PtSnTe (space group Pbca), interstitial H atom | DFT-r2SCAN | H binding energy (one added atom): -0.84 eV | relaxation volume of one H interstitial: 8.0 Å^3 | change in the cell's net magnetic moment due to a single hydrogen interstitial: 0.00 μB